Simulation summary

With GFN1-xTB (tight binding), we obtain for a 2D slab of ordered TiSe$_{1.5}$S$_{0.5}$ (remark: doubtful: the cell and its end members may not have kept one structure) an alloy formation energy referenced to the corresponding TiS$_2$ and TiSe$_2$ sheets of -10.52 meV atom⁻¹.